DFT results

| Compound | Symmetry | Functional | Result |
|---|---|---|---|
| Ba2Ag3Au | Fmmm | r2SCAN meta-GGA | nearest neighbours (Ag–Ag) 2.78 Å; nearest neighbours (Ag–Au) 2.81 Å; nearest neighbours (Ba–Au) 3.52 Å |
| RuSnBa₂O₆ | No. 225 | r2SCAN meta-GGA | nearest neighbours (Ru–O) 2.02 Å; nearest neighbours (Sn–O) 2.06 Å; nearest neighbours (Ba–O) 2.89 Å |
| Pd₄Zr₃Ge₂Si₂ | No. 71 | r2SCAN meta-GGA | nearest neighbours (Pd–Ge) 2.48 Å; nearest neighbours (Pd–Si) 2.48 Å; nearest neighbours (Zr–Si) 2.84 Å; nearest neighbours (Zr–Ge) 2.89 Å |
| Ce₃Tl₄S₈ | No. 166 | r2SCAN+rVV10 | nearest neighbours (Ce–S) 2.73 Å; nearest neighbours (Tl–S) 3.03 Å |